First-principles data

crystal  symmetry  system  functional  remark  result
GaN(10-10) passivated by one NH2 on each outermost Ga and one H on each outermost N, with 8.1 HCl per nm² adsorbed  -  cell area 0.99 nm²  r2SCAN+rVV10  -  mean net atomic charge (Bader) before modification, surface N that gains 1 added H neighbours -1.31 e; mean atoms-in-molecules (AIM) Bader charge after the modification for surface N having 1 added H in its coordination shell -1.25 e
cubic purple plague  #225  Ga dopant on an Au site  r²SCAN  not checked against measurements  solution energy of Ga relative to bulk Ga and bulk Au 1.30 eV
amorphous indium gallium zinc oxide with an atomic ratio of In:Ga:Zn = 1:3:2  -  Zn atom (bonded to 4 O; 2.67 Å from the defect) at interstitial H (charge -1; as H on metal; nearest metals Zn at 1.6 Å, Ga at 1.9 Å, Ga at 2.7 Å, Zn at 2.7 Å and Zn at 3.6 Å)  r²SCAN  such values missed their lab check; a learned potential made the glass; usually not the lowest form at this charge; the sign means little, as η is near 1  ⁶⁷Zn NMR quadrupolar coupling parameter C_Q -17.5 MHz; EFG tensor asymmetry 0.97
reaction ScCl3(g) + 7 SiHCl3(g) → ScSi(s) + 6 SiCl4(g) + 7/2 H2(g)  -  -  CCSD(T) with measured sublimation enthalpies and rev-vdW-DF2's formation energy of the solid  -  ΔH_rxn(298 K) 0.20 eV
a-Ga-Zn-O (cation ratio Ga:Zn = 1:5)  -  O atom (neighbours Zn at 1.88 Å (which has 3 O), Zn at 1.96 Å (4 O), Zn at 2.00 Å (4 O), Zn at 2.08 Å (4 O)), quenched structure 4, no defects, broadening of 1 eV, energy axis shifted so the ZnO peak matches experiment  LAK with a full core hole on r2SCAN geometries  not checked against measurements; a learned potential made the glass  O K-edge absorption cross section at the 1st of 5 peaks 0.80 Mb; O K-edge XAS intensity at the top of peak 2 of 5 (as a cross section) 0.82 Mb; photoabsorption cross-section σ at the 3rd of 5 O K-edge peaks 0.96 Mb; peak absorption cross section σ_peak at the oxygen K edge (4th peak out of 5) 0.51 Mb; peak absorption cross section σ_peak at the oxygen K edge (5th peak out of 5) 0.39 Mb
gaseous Zr(NHMe)(NMe2)3  -  name: tris(dimethylamido)(methylamido)zirconium  B2GP-PLYP-D3(BJ)//ωB97X-D3(BJ)  not checked against measurements  vertical ionization energy 7.40 eV; first adiabatic ionization energy 6.75 eV
Ti2CN  I41/amd  Sb migration by the vacancy mechanism, an ordered alloy, on Ti's site, paired with a vacancy of Ti  RPBE on r2SCAN geometries  the same calculation in r2SCAN missed its lab check; diffusion in real samples may be far faster  activation energy of diffusion with equilibrium vacancies, referenced to bulk Ti 8.91 eV
am-Ga2O3  -  Ga atom (bonded to 4 O; 2.99 Å from the defect) at interstitial H (charge -1; as H on metal; nearest metals Ga at 1.5 Å, Ga at 2.2 Å, Ga at 2.7 Å, Ga at 2.8 Å and Ga at 2.9 Å)  r²SCAN  not checked against measurements; a learned potential made the glass; usually not the lowest form at this charge; without the cell's charged background, about 0.2 eV higher per unit of positive charge; with the core hole its sign may differ  Ga 1s BE shift (initial state only) vs. mean Ga BE of the defect-free film -0.07 eV; ΔEB(Ga 1s, initial state) with respect to the same site in the defect-free cell 0.04 eV